Calculated properties

## elementary step cyclo[C(CHC)CH(O)CCHCHCH]* → cyclo[C(CHC)CCHCHCCH(O)]* + H* on the Ru(101̄5) surface
RPBE//rev-vdW-DF2 results
remark: not checked against measurements
reaction energy E_rxn, non-interacting separate adsorbates: 0.13 eV

## the reaction NH3* + Br* → NH2* + HBr* on Mo(110) precovered with 6.2 Br per nm², 1.12 nm² cell
optB88-vdW//rev-vdW-DF2 results
remark: not checked against measurements
reaction energy E_rxn, non-interacting separate adsorbates: 1.62 eV

## AlN(0001), with NH2 on three in four of the top Al atoms and NH3 on the rest, carrying the product of Mo(CO)6 → Mo(CO)5* + CO, reaction Mo(CO)5* + H2 → Mo(CO)4(H2)* + CO, 1.00 nm² supercell
HSE06-D3(BJ)//r²SCAN+rVV10 results
remark: not checked against measurements; the polar slab has an unscreened field
ΔE_rxn (separated reactants → adsorbed products): 0.84 eV
reaction energy from the separated reactants to the separated products: 1.03 eV
by-product desorption energy: 0.19 eV

## otherwise H-passivated Si(001)-2×1 surface with rebonded SB steps, reaction SnCl4(g) → SnCl3* + Cl* (dissociative adsorption) at the two atoms of the upper terrace's last dimer (bare Si and bare Si), 4.73 nm² surface cell
r²SCAN+rVV10 results
remark: not checked against measurements; a bare dimer is flat rather than buckled in some state
energy change on going from the separated reactants to the product: -3.15 eV

## *HCO → *CH + *O over Ir(111)
optB88-vdW//rev-vdW-DF2 results
remark: not checked against measurements
reaction energy E_rxn, non-interacting separate adsorbates: -0.21 eV

## model ruthenium native oxide, disordered RuO₂ on Ru(0001), OH density 3.8 per nm², reaction OH* + BuPO3H2 → O2P(OH)Bu* + H2O (BuPO3H2 = butylphosphonic acid), 1.57 nm² supercell
optB88-vdW//r²SCAN+rVV10 results
remark: not checked against measurements; its electronic state is in doubt; one patch of a glass that a learned potential made; the path is probably at a poor site
ΔE_rxn (separated reactants → adsorbed products): -1.87 eV
reaction energy from the separated reactants to the separated products: -0.74 eV
by-product desorption energy: 1.14 eV

## elementary step CHNH* → CNH* + H* over the silicon-terminated (021) facet of C49-phase TiSi₂ (axis convention a < c < b)
optB88-vdW//rev-vdW-DF2 results
remark: not checked against measurements
reaction energy E_rxn, non-interacting separate adsorbates: 0.29 eV

## TiN(100) (clean surface), reaction WCl5 → WCl4* + Cl* at a full inhibitor layer of butanethiol (bound by BuSH → C4H9S* + ½ H2; 5.6 per nm²), 1.78 nm² supercell
r²SCAN+rVV10 results
remark: not checked against measurements; other bonds change too; the inhibitors move aside, over an unknown barrier; the reference layer relaxed to a lower form
ΔE_rxn (separated reactants → adsorbed products): 0.74 eV

## amorphous Hf2Si2O5N2, reaction Si-N + NH3 → Si-NH2 + H-N of one molecule with one Si-N bond, at one 1.78 Å bond picked for a low transition state and for a low product, with the attacked Si bonded to 3 O and 1 N, and the leaving N to 3 Si at angles of 116° and 120° to the bond
r²SCAN+rVV10 results
remark: this method missed its lab check on reaction energies; a learned potential made the glass; other bonds change too; the search is unsure in glasses with a metal
ΔrE relative to the infinitely separated molecule and glass, negative if exoergic: -1.48 eV

## amorphous HfO2 with 6.7 OH per nm², reaction [C4H9S]* + HfCp2Cl2 → Cl* + [C4H9S]Hf(C5H5)2Cl (HfCp2Cl2 = dichlorobis(cyclopentadienyl)hafnium) at a full inhibitor layer of butanethiol (bound by BuSH + OH* → C4H9S* + H2O; 3.3 per nm²), 1.19 nm² cell
HSE06-D3(BJ)//r²SCAN+rVV10 results
remark: not checked against measurements; one patch of a glass that a learned potential made; the separated products may be too high
reaction energy from the separated reactants to the separated products: 0.82 eV

## Pt(111) with 0.9 F per nm² on its terrace, etch step *PtF5 + *F → PtF6(g) (the Pt is an adatom, and takes F from the terrace), 1.07 nm² cell
RPBE//r²SCAN+rVV10 results
remark: not checked against measurements; its electronic state is in doubt; other bonds change too
surface reaction energy before product desorption: 0.15 eV

## SiFI_ads → SiI_ads + F_ads on silicon-terminated tetragonal MoSi₂(112)
rev-vdW-DF2 results
remark: not checked against measurements; the surface itself rearranges
reaction energy E_rxn, non-interacting separate adsorbates: -0.31 eV